Calculated properties

Task: estimate the HSEsol result for tetragonal TiAgAl2 (No. 99).
Answer: density of states N(E) averaged over approximately E_F ± 0.2 eV 0.383 states/eV per atom and avg. Fermi velocity v_F 5.472 10⁵ m/s

Q: What does r²SCAN give for rhombohedral ordered Sn0.25Ge0.75 (No. 160) (+1% isotropic strain within the (0001) plane)?
A: The density of states N(E) averaged over approximately E_F ± 0.2 eV is 0.046 states/eV per atom, the strain energy E_s is 1.915 meV/atom and the mean in-plane stress (negative in compression) is 1.367 GPa.

Q: What does SOGGA11 give for YZrSn4 (F-43m)?
A: The density of states N(E) averaged over approximately E_F ± 0.2 eV is 1.165 states/eV per atom.

Q: What does GGA-PBEsol give for Mo2GaC MAX phase (No. 194) (+2% isotropic strain within the (0001) plane)?
A: The density of states N(E) averaged over approximately E_F ± 0.2 eV is 0.571 states/eV per atom, the strain energy E_s is 7.326 meV/atom and the mean in-plane stress (negative in compression) is 4.337 GPa.